Calculated properties

Rb2ScAgCl6 (Fm-3m) by vdW-DF-cx => mean atomic volume 27 Å^3/atom
HfPd2Al (P63/mmc) by LAK => mean atomic volume 17 Å^3/atom
V6CuNi (Pm-3) by PET-OMat-S (machine-learned potential) => mean atomic volume 13 Å^3/atom
CuAgCoBr4 (I-4), +1.5% uniaxial strain along [110] by r2SCAN => mean atomic volume 28 Å^3/atom
AlInGa2As3Sb (Amm2) by WC => mean atomic volume 26 Å^3/atom
RbLiZnSe2 (I-4m2) by PET-OMAD-S+D3(BJ) (machine-learned potential) => mean atomic volume 22 Å^3/atom
Ag2GaBSSe3 (P1) by TM (remark: doubtful: the cell isn't fully relaxed) => mean atomic volume 20 Å^3/atom
In3GaSb4 (I-42m) by PET-OMat-S (machine-learned potential) => mean atomic volume 35 Å^3/atom
BaSrCu2Sb2 (Imm2) by HSE06 => mean atomic volume 28 Å^3/atom
HgPbS2 (P-4m2), at 0.5 GPa by N12 => mean atomic volume 30 Å^3/atom
Os2Se5 (C2/m) by MACE-MPA-0 (machine-learned potential) => mean atomic volume 25 Å^3/atom
Al8Cu3Ir (P422) by PBEsol => mean atomic volume 15 Å^3/atom
Ru2W3C2N3 (P-6m2) by LDA => mean atomic volume 10 Å^3/atom
NbPd2 (Immm) by PBEsol => mean atomic volume 15 Å^3/atom
InAl3P3As (P3m1) by SCAN+rVV10 => mean atomic volume 22 Å^3/atom
Cd2Zn2STe2Se (Pm) by HSE06 => mean atomic volume 28 Å^3/atom